{"formula": "YPd2Al", "sg": "P63/mmc", "case": "at 12 GPa", "xc": "OFR2", "volume [Å³/atom]": 16.9}
{"formula": "CuMgRhZn", "sg": "Pmmm, No. 47", "xc": "GGA-PBEsol", "volume [Å³/atom]": 13.5}
{"formula": "InLu3S6", "sg": "R3, No. 146", "xc": "SevenNet-0 (machine-learned potential)", "shear modulus (Hill average) [GPa]": 25.42, "Young's modulus (Hill average) [GPa]": 68.51, "elastic constant C11 [GPa]": 108.8, "elastic constant C12 [GPa]": 61.78, "elastic constant C13 [GPa]": 57.04, "elastic constant C33 [GPa]": 105.2}
{"formula": "Al3As4GaO4Zn4", "sg": "P1, No. 1", "xc": "DD-r2SCANH+SOC", "calculated smallest direct gap [eV]": 1.819}
{"formula": "Al3GaSc2", "sg": "R-3m, No. 166", "xc": "HSE03+SOC", "density of states within about 0.2 eV of the Fermi level [states/eV per atom]": 0.477}
{"formula": "BaMg2O3", "sg": "Immm, No. 71", "case": "+1.6% biaxial strain in the (100) plane", "xc": "r²SCAN", "energy relative to the unstrained cell [meV/atom]": 3.397, "mean in-plane stress, positive in tension [GPa]": 2.800}
{"formula": "BiF8Li5", "sg": "C2/m, No. 12", "xc": "SOGGA11", "remark": "doubtful", "mean electron mass [m_e]": 1.66}
{"formula": "O6ScSr2Ta", "sg": "P4/mmm, No. 123", "xc": "r²SCAN", "volume [Å³/atom]": 13.4}
{"formula": "Al3Zn2", "sg": "R-3m, No. 166", "xc": "GGA-PBEsol", "elastic constant C33 [GPa]": 117.2, "elastic constant C44 [GPa]": 24.26, "Drude plasma energy (mean over directions) [eV]": 10.36, "Drude plasma energy (in the basal plane) [eV]": 10.31, "Drude plasma energy (along c) [eV]": 10.47, "resistivity times mean free path, ρλ (mean over directions) [10⁻¹⁶ Ω m²]": 6.199}
{"formula": "Al6TiZr", "sg": "P-6m2, No. 187", "xc": "MS1", "volume [Å³/atom]": 16.7}
{"formula": "Mg3MoAs4", "sg": "Pmn21", "xc": "GGA-PBEsol", "lowest optical phonon at the zone centre (negative if imaginary) [cm⁻¹]": 24.80}
{"formula": "Cd2S2Se3Zn3", "sg": "Imm2, No. 44", "case": "-0.75% uniaxial strain along [010]", "xc": "r²SCAN", "remark": "without LO-TO splitting", "top optical phonon [cm-1]": 303}
{"formula": "HfMg2Zn6", "sg": "P6/mmm, No. 191", "xc": "r²SCAN", "energy of formation [eV/atom]": -0.14}
{"formula": "AgO (silver(II) oxide)", "sg": "P42/mmc, No. 131", "xc": "HSE", "lowest optical phonon at the zone centre (negative if imaginary) [cm⁻¹]": 120.8}
{"formula": "HfSSe5Zr2", "sg": "Cm, No. 8", "xc": "r2SCAN+D3(BJ)", "volume [Å³/atom]": 25.0}
{"formula": "alpha-ThSi2-type LaSi2", "sg": "I41/amd", "xc": "GGA-PBEsol", "density of states within about 0.2 eV of the Fermi level [states/eV per atom]": 0.545}